First-principles data

Within PBE0-D3(BJ)//ωB97X-D3(BJ), the gas-phase dissociative ionization e⁻ + GaMe2(OAc) → GaMe2 + OAc⁺ (rearranged) + 2 e⁻ (remark: not checked against measurements) is found to have a thermochemical threshold E_th(0 K) of 12.66 eV. a 6-atom Mo cluster on TiN(111) terminated by a complete F layer at the positions of the next N layer (minimum-energy configuration found, non-reacted with the surface) was studied in PBEsol (remark: the same calculation in r2SCAN+rVV10 missed its lab check; rests on an intact structure that is metastable against reacting with the surface; an idealized termination), where its energy per atom to break the cluster up completely into isolated adatoms on the surface equals 3.93 eV, its formation energy per atom relative to the bulk metal equals 3.13 eV, its per-atom atomization energy of the supported cluster, to free atoms and the bare surface equals 3.99 eV and its reaction energy for dissociation into adsorbed fragments of 3 and 3 atoms equals 6.90 eV.